DFT results

According to PET-OMat-S (machine-learned potential), a neutral Hf vacancy (VHf) in Ti₂HfCN₂ (Imm2) (30-atom cell, from the pure elements) has an E_f of 4.60 eV.
As measured, As2Te3 (C2/m) has an electron mass of 0.36 m_e (300 K). At the r2SCAN+D3(BJ) level, As₂Te₃ (C2/m) (remark: doubtful: the gap is so narrow that the bands may be inverted) shows an electron effective mass m* of 0.16 mₑ.
According to r2SCAN, a Ba substitutional on K (BaK) (site 2 of 2) in K₂MoO₄ (P1̄) (1 in 8) has a net spin magnetization integrated over the cell of 1 μB.
According to LDA, a ZnGeO₃ ilmenite(112̄0) slab (7.6 Å film) has an ionisation energy of 7.50 eV.
According to SevenNet-0 (machine-learned potential), neutral Li at an interstitial site (Liᵢ) in YAlO₃ (Imma) (40-atom cell, from the pure elements) has an E_f of 2.82 eV.
According to PET-OMat-S+D3(BJ) (machine-learned potential), spinel Y₂ZnS₄ has a VRH shear modulus G of 27.62 GPa, an isotropic Young's modulus in the Voigt–Reuss–Hill (VRH) scheme of 73.36 GPa, an elastic stiffness constant C11 of 101.0 GPa, an elastic stiffness constant C12 of 56.23 GPa, an elastic stiffness constant C44 of 31.80 GPa and a Hill-averaged Poisson ratio of 0.328.
According to PET-OMat-S (machine-learned potential), a CdZnS₂(101̄0) slab (P6₃mc) (3.5 Å film) has a γ_surf of 0.24 J/m².
At the RPBE level, a neutral Sc self-interstitial (Scᵢ) in ScCu₂InO₄ (P3̄m1) (32-atom cell) shows a calculated largest energy gap near the Fermi level of 0.284 eV and a calculated HOMO-LUMO gap of 0.000 eV.
According to AM05, a MgCd₂HgSe₄(010) slab (Cm) (8.6 Å film) has a γ_surf of 0.30 J/m².
At the PBEsol level, an alpha-ThSi₂(110) slab (4.3 Å film) shows a γ_surf of 1.26 J/m².
According to RPBE, an IrSbS(100) slab (Pmn2₁) (9.6 Å film) (remark: doubtful: it includes the strain energy of another functional's geometry) has a γ_surf of 1.34 J/m².
At the PBE level, HfNbCN (R3m) shows a D(E) averaged from about 0.4 eV below to about 0.4 eV above EF of 0.304 states/eV per atom.
In the lab, KCl (Fm-3m) shows an electron affinity of 0.413 eV. According to LDA, a B2 KCl(110) slab (15.9 Å film) has a conduction band minimum below the vacuum level of 1.62 eV.
According to LDA, a Ga₃AsSb₂(010) slab (Imm2) (12.9 Å film) has an ionisation energy of 4.69 eV.
At the PBEsol level, a FeCoB₂(100) slab (Pmn2₁) (4.5 Å film) shows a D(E) averaged from about 0.2 eV below to about 0.2 eV above EF of 0.653 states/eV per atom, a degree of spin polarisation around EF of -44.96 % and a highest spin moment of any atom of 1.753 μB.
According to r2SCAN, a neutral Zn-on-Cd antisite (ZnCd) in CdZn₂Te₃ (P3m1) (24-atom cell) has an average outward relaxation of the first-neighbor shell around the defect of -0.136 Å and a maximum displacement of a host atom from its unrelaxed position of 0.172 Å.
According to MS2, the (10-10) surface of wurtzite AlP (P63mc) (13.4 Å film) has an ionisation energy of 5.93 eV.
At the PBE+D3(BJ) level, ReW₃S₆Se₂ (P3m1) shows a degree of spin polarisation around EF of 17.77 % and a highest spin moment of any atom of 0.290 μB.
According to PBEsol, a neutral Fe vacancy (VFe) in Co₂FeSi (Fm3̄m) (32-atom cell, from the pure elements) has an E_f of 0.36 eV.
At the GFN1-xTB (tight binding) level, Ga₇Al₇Sb₂As₁₂ (P1) (close pair) shows a pair association energy (negative favors association) of -0.051 eV.
At the r2SCAN level, a La substitutional on Ba (LaBa) in BaAlBO₃F₂ (P6̄2c) (16.7% La) shows a length of lattice vector a of 4.880 Å, a unit-cell edge length c of 9.315 Å, a mean dopant–neighbour distance over the 12 closest atoms of 2.855 Å and a lattice volume change on a per-atom basis of -0.681 %.
At the HSE06 level, HfSi₅C₆ (Pm) shows a calculated largest energy gap near the Fermi level of 2.025 eV and a calculated HOMO-LUMO gap of 2.025 eV.
At the MACE-MPA-0 (machine-learned potential) level, AgBiCrMoO8 (I-4) shows a volume per atom of 13.7 Å³ per atom.
Experiment gives bulk InGaO3 (β-Ga2O3 type, C2/m) a band gap of 3.3 eV (approximate). At the r2SCANh level, a monoclinic InGaO₃(100) slab (12.7 Å film) shows a calculated lowest direct band-gap energy E_dir of 3.296 eV.